At the DFT-r2SCAN level, Ca₂AgAl intermetallic in P4/mmm shows a wavelength at the reflectance minimum of 450 nm and a reflectance at the dip minimum of 44 %.
At the r²SCAN+rVV10 level, Sc₃In₂Te₆ (scandium indium telluride) in C2/m shows a wavelength at the reflectance minimum of 410 nm and a reflectance at the dip minimum of 38 %.
According to DFT-r2SCAN, Hf₃NbC₄ (hafnium niobium carbide) in R3̄m has a wavelength at the reflectance minimum of 750 nm and a reflectance at the dip minimum of 37 %.
According to DFT-r2SCAN, Lu5NiPb3 in P63/mcm has a wavelength at the reflectance minimum of 540 nm and a reflectance at the dip minimum of 47 %.
According to DFT-r2SCAN, Ca₂Ir₂B (calcium iridium boride) in Immm has a wavelength at the reflectance minimum of 740 nm and a reflectance at the dip minimum of 40 %.
According to DFT-r2SCAN, Mo₂Ni intermetallic in I4/mmm has a wavelength at the reflectance minimum of 470 nm and a reflectance at the dip minimum of 61 %.
At the DFT-r2SCAN level, MgZr₂Al₂ intermetallic in P4/mbm shows a wavelength at the reflectance minimum of 570 nm and a reflectance at the dip minimum of 51 %.
According to DFT-r2SCAN, oP10-FeB₄ has a wavelength at the reflectance minimum of 670 nm and a reflectance at the dip minimum of 28 %.
According to DFT-r2SCAN, L21 Zn₂AuAg has a wavelength at the reflectance minimum of 530 nm and a reflectance at the dip minimum of 48 %.
At the DFT-r2SCAN level, MgPd₂Zn₂Ga₂ intermetallic in R3̄m shows a wavelength at the reflectance minimum of 420 nm and a reflectance at the dip minimum of 58 %.
According to DFT-r2SCAN, Hf₂FeRh intermetallic in P4/mmm has a wavelength at the reflectance minimum of 500 nm and a reflectance at the dip minimum of 43 %.
According to r²SCAN+rVV10, InSb₂Se in R3m has a wavelength at the reflectance minimum of 410 nm and a reflectance at the dip minimum of 48 %.
According to DFT-r2SCAN, Cu₃Te₂ (copper telluride) in P2₁/m has a wavelength at the reflectance minimum of 660 nm and a reflectance at the dip minimum of 23 %.
According to DFT-r2SCAN, Er₅S₇ (erbium sulfide) in C2/m has a wavelength at the reflectance minimum of 600 nm and a reflectance at the dip minimum of 14 %.
According to DFT-r2SCAN, Tb3Cu4Si4 in Immm has a wavelength at the reflectance minimum of 550 nm and a reflectance at the dip minimum of 45 %.
At the DFT-r2SCAN level, Ti₄TaMn₅ intermetallic in P4/mmm shows a wavelength at the reflectance minimum of 650 nm and a reflectance at the dip minimum of 48 %.